First-principles data

DFT (PBE) predicts that laurite (ruthenium disulfide) (remark: doubtful: it includes the strain energy of another functional's geometry) has a formation energy per atom of -0.6 eV/atom. Experimentally, RuS2 (Pa-3) has a formation enthalpy of -47.7 kcal/mol (laurite).

r2SCAN+rVV10 predicts that monoclinic ordered WVS3.5Se0.5 (Pm) (remark: doubtful: it includes the strain energy of another functional's geometry) has a formation energy per atom of -1.0 eV/atom.

PET-OMAD-S (machine-learned potential) predicts that monoclinic ordered Zr0.5Ti0.5N (P2/m) has a formation energy per atom of -1.9 eV/atom.

DFT (PBEsol) predicts that Zr2PbSiO8 (I-4) (remark: doubtful: it includes the strain energy of another functional's geometry) has a formation energy per atom of -2.7 eV/atom.

r2SCAN+D3(BJ) gives monoclinic ordered Si3.5Ge0.5C3 (Cm) (remark: doubtful: it includes the strain energy of another functional's geometry) a formation energy per atom of 0.5 eV/atom.

SevenNet-0 (machine-learned potential) predicts that monoclinic ordered NbMoSe2.5Te1.5 (Pm) (remark: doubtful: it includes the strain energy of another functional's geometry) has a formation energy per atom of -0.6 eV/atom.

DFT (PBEsol) gives orthorhombic ordered Ge0.75Si0.25O2 (Cmmm) a formation energy per atom of -2.0 eV/atom.

DFT (PBEsol) predicts that monoclinic LaYCo4Cu4As4 (Pm) has a formation energy per atom of -0.4 eV/atom.